Q: What does ωB97M-V//ωB97X-D3(BJ) give for the gas-phase dissociative electron attachment e⁻ + Te(tBu)2 → Te(tBu)⁻ + tBu (remark: not checked against measurements)?
A: The thermochemical reaction threshold ΔE(0 K) is 0.13 eV.

Task: estimate the ωB97M-V//ωB97X-D3(BJ) result for the gas-phase ion-pair formation e⁻ + AlCl(OtBu) → Al(OtBu)⁺ + Cl⁻ + e⁻ (remark: not checked against measurements).
Answer: thermochemical reaction threshold ΔE(0 K) 7.86 eV

Q: What does B2GP-PLYP-D3(BJ)//ωB97X-D3(BJ) give for the gas-phase dissociative electron attachment e⁻ + Me2S2 → CH3SS + CH3⁻ (parent molecule: dimethyl disulfide) (remark: not checked against measurements)?
A: The thermochemical reaction threshold ΔE(0 K) is 2.42 eV.

Task: estimate the r2SCAN-D4//ωB97X-D3(BJ) result for the gas-phase ion-pair formation e⁻ + Sb(OEt)2 → Sb(OEt)⁻ + OEt⁺ (rearranged) + e⁻ (remark: not checked against measurements).
Answer: thermochemical reaction threshold ΔE(0 K) 8.00 eV

Q: What does PBE0-D3(BJ)//ωB97X-D3(BJ) give for the gas-phase dissociative ionization e⁻ + MePO3H2 → CH3PO2OH⁺ (rearranged) + H + 2 e⁻ (parent molecule: methylphosphonic acid) (remark: not checked against measurements)?
A: The thermochemical reaction threshold ΔE(0 K) is 12.56 eV.

Q: What does CCSD(T)//ωB97X-D3(BJ) give for the gas-phase dissociative electron attachment e⁻ + Zr(OH)3 → Zr(OH)2 + OH⁻ (remark: not checked against measurements; a ground state's spin is unsure)?
A: The thermochemical reaction threshold ΔE(0 K) is 4.01 eV.

Task: estimate the r2SCAN-D4//ωB97X-D3(BJ) result for the electron-attachment-induced cleavage of vapor-phase WBr4 into neutral WBr3 and the atomic bromine anion (remark: not checked against measurements).
Answer: thermochemical reaction threshold ΔE(0 K) 0.16 eV

Task: estimate the PBE0-D3(BJ)//ωB97X-D3(BJ) result for the gas-phase DEA channel MoF(OH) + e⁻ → MoF⁻ + OH (remark: not checked against measurements; a ground state's spin is unsure).
Answer: thermochemical reaction threshold ΔE(0 K) 3.42 eV

Task: estimate the PBE0-D3(BJ)//ωB97X-D3(BJ) result for the gas-phase dissociative ionization e⁻ + B(NH2)3 → B(NH2)2 + NH2⁺ + 2 e⁻ (remark: not checked against measurements).
Answer: thermochemical reaction threshold ΔE(0 K) 16.28 eV

Q: What does ωB97M-V//ωB97X-D3(BJ) give for the gas-phase dissociative ionization e⁻ + SiMe3(SMe) → SiMe3 + SMe⁺ + 2 e⁻ (remark: not checked against measurements)?
A: The thermochemical reaction threshold ΔE(0 K) is 13.12 eV.

Q: What does CCSD(T)//ωB97X-D3(BJ) give for dissociative electron capture by gaseous IrH$_2$ to give IrH + H⁻ (remark: not checked against measurements)?
A: The thermochemical reaction threshold ΔE(0 K) is 2.38 eV.

Task: estimate the CCSD(T)//ωB97X-D3(BJ) result for the Bi⁺ + F + 2e⁻ channel of gas-phase BiF electron ionization (remark: not checked against measurements; an atom's spin-orbit lowering may be too small).
Answer: thermochemical reaction threshold ΔE(0 K) 11.16 eV